HSE06 run on an O vacancy with added Cl near the interface of amorphous SiO2 on amorphous InGaZnO4, 5.6 Å into the amorphous SiO2 from interface 1 (remark: one site in one model; a lower state of another sort isn't counted; not checked against measurements) finished: binding energy (positive if bound) relative to a free Cl atom (Fermi level at the VBM of amorphous InGaZnO4) = 1.25 eV, binding energy (positive if bound) relative to a free Cl atom (Fermi level at mid-gap of amorphous InGaZnO4) = 2.56 eV, binding energy (positive if bound) relative to a free Cl atom (Fermi level at the CBM of amorphous InGaZnO4) = 3.87 eV
HISS run on an N vacancy with added Cl near the interface of Si3N4 on the polar faces of Al0.25Ga0.75N, 1.2 Å into the amorphous Si3N4 from interface 1, the metal face, (0001), of Al0.25Ga0.75N against Si3N4 (remark: one site in one model; not checked against measurements) finished: binding energy (positive if bound) relative to a free Cl atom (charge +2 before and after) = 4.31 eV, binding energy (positive if bound) relative to a free Cl atom (charge +1 before and after) = 1.49 eV, binding energy (positive if bound) relative to a free Cl atom (Fermi level at the VBM of Al0.25Ga0.75N) = 2.51 eV, binding energy (positive if bound) relative to a free Cl atom (Fermi level at mid-gap of Al0.25Ga0.75N) = 3.10 eV
HSE06 run on O vacancy with added Cl near the amorphous HfO2/amorphous SiO2 interface, a-HfO2 side of interface 1, d = 2.7 Å (remark: one site in one model; includes a wider rearrangement of the stack; a lower structure may be missing; not checked against measurements) finished: binding energy (positive if bound) relative to a free Cl atom (charge +2 before and after) = -0.34 eV, binding energy (positive if bound) relative to a free Cl atom (Fermi level at the VBM of amorphous HfO2) = 0.70 eV, binding energy (positive if bound) relative to a free Cl atom (Fermi level at mid-gap of amorphous HfO2) = 1.91 eV
HSE06 run on an In dangling bond (backed by two P and one O) with added Cl near the interface of Al2O3 on In-terminated InP(001), 0.4 Å into the InP from interface 1, the upper cation-terminated (001) face of InP against Al2O3 (remark: one site in one model; includes a wider rearrangement of the stack; the site was built around H, so may be tight; a lower structure may be missing; the passivant also bonds to other atoms; not checked against measurements) finished: binding energy (positive if bound) relative to a free Cl atom (Fermi level at the VBM of InP) = 2.59 eV, binding energy (positive if bound) relative to a free Cl atom (Fermi level at mid-gap of InP) = 3.25 eV